Calculated properties

At the r²SCAN level, a neutral N vacancy (next to 3 Mo and 3 Nb) in ZrNb2MoN4 (P3m1) (32-atom cell) shows a near-Fermi-level density of states (DOS, window half-width ≈ 0.4 eV) of 0.414 states/eV per atom.
According to r²SCAN+rVV10, MnAu2Ga (#47) has a near-Fermi-level density of states (DOS, window half-width ≈ 0.4 eV) of 0.370 states/eV per atom and a maximum local spin moment of 4.240 μB.
At the DFT-LDA level, a Co atom occupying a Cu lattice site (Co_Cu) in orthorhombic copper germanium selenide (#44) (10% Co) shows a near-Fermi-level density of states (DOS, window half-width ≈ 0.4 eV) of 0.274 states/eV per atom, a spin polarization near E_F of -24.33 %, a total spin magnetic moment of the cell of 2.179 μB and a maximum local spin moment of 1.793 μB.
According to r²SCAN-L, TiPdGe (#189) (remark: doubtful: the average over energy may be far from the value at the Fermi level itself, and can even change the other way) has a near-Fermi-level density of states (DOS, window half-width ≈ 0.4 eV) of 0.631 states/eV per atom.
According to r²SCAN+rVV10, a Pb atom occupying an Ag lattice site (Pb_Ag) (next to 4 Ag, 5 Al and 4 Cu) in Ag3CuAl3 (#107) (1 in 15) has a near-Fermi-level density of states (DOS, window half-width ≈ 0.4 eV) of 0.315 states/eV per atom.
At the MS1 level, ordered Ta0.25Nb0.75S2 (#71) shows a near-Fermi-level density of states (DOS, window half-width ≈ 0.4 eV) of 0.515 states/eV per atom.
At the AM05 level, an In atom occupying a Sn lattice site (In_Sn) in Zr6AuSn (#200) (1 in 4) shows a near-Fermi-level density of states (DOS, window half-width ≈ 0.4 eV) of 0.891 states/eV per atom.
At the r²SCAN level, SrY2Ni4Ga2 (#12) shows a near-Fermi-level density of states (DOS, window half-width ≈ 0.4 eV) of 0.623 states/eV per atom.
According to SCAN+rVV10, ordered Cu2Si0.5Ge0.5 (#74) has a near-Fermi-level density of states (DOS, window half-width ≈ 0.4 eV) of 0.316 states/eV per atom.
At the r²SCAN level, a neutral O-site vacancy (V_O) (site 3 of 4) in ordered HfTa0.5Nb0.5O4 (#35) (24-atom cell) (remark: doubtful: the average over energy may be far from the value at the Fermi level itself, and can even change the other way) shows a near-Fermi-level density of states (DOS, window half-width ≈ 0.4 eV) of 0.317 states/eV per atom.
At the r²SCAN level, a neutral Pd-site vacancy (V_Pd) in Fe3PtPd2 (#65) (36-atom cell) shows a near-Fermi-level density of states (DOS, window half-width ≈ 0.4 eV) of 0.634 states/eV per atom, a spin polarization near E_F of -58.02 %, a total spin magnetic moment of the cell of 62.32 μB and a maximum local spin moment of 3.200 μB.
According to SCAN, Co2AlSiGe (#8) has a near-Fermi-level density of states (DOS, window half-width ≈ 0.4 eV) of 0.347 states/eV per atom.
According to HSE12, MgHfPd2 (#65) has a near-Fermi-level density of states (DOS, window half-width ≈ 0.4 eV) of 0.403 states/eV per atom.
At the r²SCAN level, a Mo atom occupying a Fe lattice site (Mo_Fe) (site 1 of 4) in MnFe4PdNi4 (#99) (25% Mo) shows a near-Fermi-level density of states (DOS, window half-width ≈ 0.4 eV) of 0.695 states/eV per atom, a spin polarization near E_F of -42.56 %, a total spin magnetic moment of the cell of 15.83 μB and a maximum local spin moment of 3.846 μB.
At the GGA-PBEsol level, Mn2FeCo2Ni7 (P4mm) shows a near-Fermi-level density of states (DOS, window half-width ≈ 0.4 eV) of 1.139 states/eV per atom, a spin polarization near E_F of 5.26 % and a maximum local spin moment of 3.056 μB.
According to SCAN+rVV10, ordered Sc2Al0.5In0.5Si2 (#83) has a near-Fermi-level density of states (DOS, window half-width ≈ 0.4 eV) of 0.358 states/eV per atom.
According to SCAN, a Hf atom occupying an Y lattice site (Hf_Y) (next to 12 Si) in Y2PtSi3 (#191) (1 in 8) has a near-Fermi-level density of states (DOS, window half-width ≈ 0.4 eV) of 0.282 states/eV per atom.
According to GGA-PBEsol, a Zn atom occupying a Mg lattice site (Zn_Mg) in Mg2WRh3 (#123) (1 in 8) has a near-Fermi-level density of states (DOS, window half-width ≈ 0.4 eV) of 0.613 states/eV per atom.
According to HSE, a neutral Te vacancy (site 1 of 2) in Sc4GaTe2Se (P2/m) (32-atom cell) has a near-Fermi-level density of states (DOS, window half-width ≈ 0.4 eV) of 0.334 states/eV per atom.
At the HSE level, a K atom occupying a Ba lattice site (K_Ba) in BaPt2Zn2 (#139) (1 in 5) shows a near-Fermi-level density of states (DOS, window half-width ≈ 0.4 eV) of 0.273 states/eV per atom.
According to HSE, ordered Ga0.7Al0.3 (#2) (remark: doubtful) has a near-Fermi-level density of states (DOS, window half-width ≈ 0.4 eV) of 0.307 states/eV per atom.
According to GGA-PBEsol, Ni substituting for Pd (4-fold site) in Y2Pd3RhGe4 (C222) (1 in 9) (remark: doubtful: it relaxed to a cell whose proportions differ from the given one's by over 8%) has a near-Fermi-level density of states (DOS, window half-width ≈ 0.4 eV) of 0.506 states/eV per atom.
According to BEEF-vdW, a neutral native Pt interstitial (Pt_i) in Mg3Pt3Al2 (#193) (32-atom cell) has a near-Fermi-level density of states (DOS, window half-width ≈ 0.4 eV) of 0.360 states/eV per atom.
According to optB88-vdW, Ge substituting for Sn in Mg3RuPd2Sn3 (P-62m) (1 in 9) has a near-Fermi-level density of states (DOS, window half-width ≈ 0.4 eV) of 0.429 states/eV per atom.